Formula, Space group, Case, Method, Remark, Result
gas-phase dissociative ionization e⁻ + MoCl4(NEtMe) → MoCl3(NEtMe)⁺ + Cl + 2 e⁻, -, -, B2GP-PLYP-D3(BJ)//ωB97X-D3(BJ), not checked against measurements; spin-contaminated, 0 K thermochemical threshold energy 9.90 eV
Cu2O(100) with 5.6 bridging OH per nm² (a model of copper's native oxide), -, "reaction MoOCl4 → MoOCl3* + Cl*, 1.43 nm² cell, gas at 10 Pa", transition-state theory on rev-vdW-DF2//r²SCAN+rVV10, "this method missed its lab check on sticking probabilities; a spin crossing wasn't calculated; an electron probably moves on adsorption; the product can fall back, so it assumes a further step that takes 1 s", "log10 of the net turnover frequency in s⁻¹ at 150 °C, neglecting competing reactions -6.1; log10 of the net turnover frequency in s⁻¹ at 250 °C, neglecting competing reactions -4.9; log10 of the net turnover frequency in s⁻¹ at 350 °C, neglecting competing reactions -4.1; log10 of the net turnover frequency in s⁻¹ at 450 °C, neglecting competing reactions -3.5"
MgO, Fm-3m, "Pd on Mg's site, in its lowest form at each charge", r2SCAN meta-GGA, the supercell may bias an open shell's anisotropy; not checked against measurements, "principal value of the isotropic elastic dipole tensor, P, for q = 0 (positive = expansive) 6.0 eV"
reaction CH3N(CH)CH2* + O* → CH3N(CH)CH* + OH* on the Mo(110) surface, -, -, r²SCAN+rVV10//rev-vdW-DF2, the same calculation in rev-vdW-DF2 missed its lab check, ΔE‡ from the separately adsorbed reactants 1.46 eV
"AlMe2(OiPr) adsorbed on bare NiSi(010), in the setting Pnma, whose b is the shortest axis", -, "adsorbed as the whole molecule, 0.44 per square nanometre", r²SCAN+rVV10, "the thin slab distorts; the surface is metastable, as it has a lower form; at best metastable, as a reacted form is lower in r2SCAN+rVV10", net Bader charge of the adsorbate -0.05 e; work function change upon adsorption -0.48 eV
am-InGaZnO4, -, "In atom (bonded to 6 O at 2.06 to 2.54 Å), undefected host, quenched structure no. 2", HSE06 on r²SCAN geometries, "such values missed their lab check, which had only other elements; a learned potential made the glass", ¹¹⁵In NQCC (C_Q) -311 MHz
gaseous AlO2, -, name: aluminium dioxide, ωB97M-V//ωB97X-D3(BJ), a ground state's spin is unsure; spin-contaminated, energy change of the cation on relaxation from the neutral geometry (with rearrangement) -0.21 eV
O1 Zn1, -, "Al–N defect pair (Al_{Zn}–N_{O}), charge 0, atom: N with 1 Al at 1.81 Å and 3 Zn at 1.94 to 1.95 Å, part of the defect", r2SCAN meta-GGA, -, ground-state Bader charge of N -1.77 e
a free-standing (010) film of 6 cation layers cut from polar orthorhombic (Pca21) ZrO2, -, "polar axis c, with 1 × (O replaced by 2 Cl) on each face per 27 Å² cell", one-shot HSE06 on r²SCAN+rVV10 orbitals and geometries, this method missed its lab check; the k-mesh can miss a band edge, ionisation potential from the bulk valence band maximum averaged over the two faces 9.66 eV
reactant complex for gas-phase oxidative addition of CH4 to RhCl(PF3)2 to give RhH(CH3)Cl(PF3)2, -, multiplicity = 1, PW6B95-D3(BJ)//ωB97X-D3(BJ), not checked against measurements, enthalpy at 298 K with respect to the infinitely separated reactants -39.1 kJ mol⁻¹
4H-SiC, -, "As–Mg defect pair (As_{Si}–Mg_{Si}), 4H polytype, charge state +1, point group Cs", RPBE at r²SCAN's lattice, -, mean separation of the defect's magnesium atom from 4 neighbouring carbon atoms 2.095 Å
vacant O site at the 180° domain wall lying in the (010) plane of the polar o-phase (Pca2₁) of HfO2, -, "with the tetragonal pattern reversed and the polar layers in register, which is locally Pbca, at +1% biaxial strain across the polar axis, charge 0, defect at (0.25, 0.25, 0.25) of the non-polar parent's cell, 4-fold O site, one defect per 53 Å² of wall, wall moving with oxygen crossing the cation plane", r²SCAN on r²SCAN+rVV10 geometries, not checked against measurements, "energy barrier for the domain wall to step through the defect in the easier direction 0.937 eV; energy barrier for the DW to step through the point defect, hard direction of motion 0.939 eV; overall barrier to wall passage through the defect, lower-barrier direction 0.937 eV; highest overall energy barrier for domain-wall motion past the defect in the harder direction 0.941 eV; intrinsic domain-wall motion barrier (no defect) for the same wall area 0.898 eV"
amorphous indium gallium zinc oxide with an atomic ratio of In:Ga:Zn = 2:1:1, -, "O atom (bonded to 1 In, 1 Ga and 2 Zn at 1.88 to 2.27 Å), undefected host, quenched structure no. 5", r²SCAN with semicore states, such values missed their lab check; a learned potential made the glass, ¹⁷O quadrupolar coupling constant C_Q 1.93 MHz
reaction Ru(CH3)Cp(CO)2* → Ru(CH3)(CO)2* + (Cp)* on Ru(0001), -, -, r²SCAN+rVV10//rev-vdW-DF2, the same calculation in rev-vdW-DF2 missed its lab check; it probably has a faster way to split; DFT didn't follow the whole path, activation energy (E_a) relative to the adsorbed reactant state 0.82 eV; E_TS − E(gas-phase reactant) -2.52 eV
β-Si3N4, P63/m, "Pd-for-Si substitution (Pd_{Si}), spin-polarized, total moment 2 μB at charge state 0 and 3 μB at charge state -1", HISS, "the spin is unsure; such barriers missed their lab check, and real ones can be far lower", "classical h⁺ capture barrier (CCD curve crossing, q_initial = -1) 0.46 eV; non-radiative hole-capture barrier by Marcus theory, starting from charge state -1 0.22 eV"
gaseous FeH⁻, -, "quintet, anion of: iron monohydride", ωB97X-D3(BJ), -, Fe-H internuclear distance 1.703 Å
gaseous Hf(SH), -, name: (sulfanyl)hafnium, PBE0-D3(BJ)//ωB97X-D3(BJ), not checked against measurements, E(neutral) − E(anion) at the rearranged anion geometry 1.75 eV
"hydrogen-terminated Si0.5Ge0.5 (100)-(2×1) with singly capped dimer atoms, modified by adding 4.9 × 10¹⁴ cm⁻² of HCl", -, "recoil ejection of SiCl3 from the surface, 1.22 nm² cell, 0 K, one simulation of a 3.918 eV kick along the outward normal to the whole SiCl3 unit, which is anchored by 1 Si-Ge bond and whose Si sits 1.18 Å below the top atom", r²SCAN molecular dynamics, -, restoring force on SiCl3 at 22.79 fs 1.88 eV/Å; restoring force on SiCl3 at 46.99 fs 1.93 eV/Å; restoring force on SiCl3 at 77.79 fs 1.81 eV/Å; restoring force on SiCl3 at 121.79 fs 1.47 eV/Å; restoring force on SiCl3 at 200.99 fs 0.50 eV/Å
gaseous SiCl2Br2, -, name: dibromodichlorosilane, CCSD(T)//ωB97X-D3(BJ), -, VIE 11.03 eV; adiabatic IE 10.55 eV
reaction Rh(acac)(cod)(g) + 3/4 CH3OH(g) → Rh(s) + CH2CO(g) + 5 C2H4(g) + 7/4 CO(g), -, "acac: acetylacetonate, cod: 1,5-cyclooctadiene", ωB97M(2) with measured sublimation enthalpies, the same calculation in ωB97M-V missed its lab check, Δ_rH(298 K) 4.94 eV
a-GaZnO (Ga:Zn = 1:5), -, "Ga atom (bonded to 4 O; 3.72 Å from the defect) at an O vacancy holding one H (charge +1; as H on metal; the missing O was bonded to 2 Ga and 1 Zn; nearest metals Ga at 1.7 Å, Zn at 1.8 Å, Ga at 3.0 Å, Zn at 3.5 Å and Zn at 3.5 Å)", HSE06 on r²SCAN geometries, such values missed their lab check; a learned potential made the glass; includes a lasting rearrangement of the glass, C_Q (e²qQ/h) of ⁷¹Ga 18.5 MHz
interstitial-type H defect near the boundary of non-crystalline SiO2 on non-crystalline InGaZnO4, -, "6.0 Å from interface 2 in a-SiO2, bonded to 1 O for q = +1 and to 1 Si for q = -1, E_F at the VBM of a-InGaZnO4, relative to H2 molecules", HSE06 hybrid DFT, one site in one model; not checked against measurements, defect formation energy in charge state 0 2.35 eV
gaseous SiH3I, -, -, PBE0-D3(BJ), -, "permanent electric dipole moment 1.17 D; highest occupied molecular orbital eigenvalue, ε_HOMO -7.75 eV; theoretical HOMO–LUMO gap 6.81 eV; zero-point vibrational energy 66.1 kJ mol⁻¹; standard molar entropy at 298 K 271 J/(mol K); harmonic vibrational frequency of the most intense IR band 898 cm-1"
0.25 ML O(fcc)/Ir(111)-(2×2), -, "C atom (bonded to 2 H and 2 C; one of 2 alike) of intact adsorbed BuSH, at a coverage of 0.98/nm²", RPBE ΔSCF on r²SCAN+rVV10 geometries, "its lab check passed, but had no case like this; the hole is probably overscreened in this small cell", "C 1s core-level binding energy (CLBE, Fermi-level reference, aligned to one measured peak) 284.50 eV"
amorphous indium gallium oxide (In:Ga = 1:5 in atomic ratio) with interstitial hydrogen, -, "180-atom supercell, sample 2, E_F at the CBM, referenced to ½H2", DD-PBE0, a learned potential made the glass; not checked against measurements; includes a lasting rearrangement of the glass, formation energy of the charge -1 defect at its most stable site as an OH group with two electrons trapped alongside -0.71 eV
Cl-covered Si(001)-2×1 with rebonded SB steps, -, "reaction Ge2H6(g) + Cl* → GeH3* + GeH3Cl(g) (exchange with a surface group; the two bonds swap partners) at a surface Si atom that is rebonded to a step, 4.73 nm² cell", rev-vdW-DF2//r²SCAN+rVV10, not checked against measurements, "E_ads of the unreacted molecule (negative = bound) -0.30 eV; reaction energy from separated reactants to separated products, best site found 0.09 eV"
gaseous W(PF3), -, name: (trifluorophosphine)tungsten, ωB97M-V//ωB97X-D3(BJ), "the singlet is spin-contaminated, so the true gap may differ much; a ground state's spin is unsure", spin-splitting energy E_singlet − E_quintet (no ZPE) 0.23 eV
cubic Al1 Ni3, Pm-3m, "V_Ni–C complex, C in 5-fold Ni coordination", r2SCAN meta-GGA, "run without spin, though r2SCAN would give the crystal moments", lowest of the three local vibrational mode energies of C (host atoms fixed) 55 meV; ħω_2 of C in the frozen host (ω_1 ≤ ω_2 ≤ ω_3) 91 meV; highest vibrational mode energy ħω of C (host atoms fixed) 91 meV
tin-doped tetragonal ZrO2 (P42/nmc) with 3.12% of cation sites taken by Sn and 3.12% of O sites empty without charge compensation, -, "cell and ions relaxed to zero stress, single Zr31SnO62 SQS cell", DFT-LDA, the same calculation in r2SCAN+rVV10 missed its lab check, "average clamped static dielectric constant 39.6; minimum principal value of the static relative permittivity tensor at fixed strain 22.3; ε_2^S (static, ε_1^S ≤ ε_2^S ≤ ε_3^S, principal values) 45.9; maximum principal static dielectric constant, strain-clamped 50.5"
[Co(C2H3N3)(H2O)5]²⁺(aq) ⇌ [Co(C2H2N3)(H2O)5]⁺(aq) + H⁺(aq), -, "ligand, in any protonation state: 1,2,4-triazole", LC-ωPBE-D3(BJ)/SMD//B3LYP-D4 with no outer waters and a literature proton hydration energy, the same calculation in ωB97M-V/SMD missed its lab check; the method's mean absolute error on like measurements is 4.1 log units, −log K_a at 25 °C 9.4
a-InGaO (In:Ga = 1:1), -, "O atom (bonded to 3 In and 1 Ga; 2.86 Å from the defect) at an O vacancy (charge 0; the missing O was bonded to 1 In and 2 Ga; nearest metals Ga at 1.4 Å, Ga at 1.6 Å, In at 2.6 Å, In at 3.8 Å and In at 3.9 Å)", HSE06 on r²SCAN geometries, such values missed their lab check; a learned potential made the glass, ¹⁷O quadrupolar coupling constant C_Q -3.27 MHz
gas-phase reaction SiMe4 + NH3 → SiMe3(NH2) + CH4, -, -, CCSD(T)//PBE0-D3(BJ), not checked against measurements; the barrier from the reactants' complex may be much higher, "one-step enthalpic barrier at 298 K, measured from the isolated reactants 223.2 kJ mol⁻¹"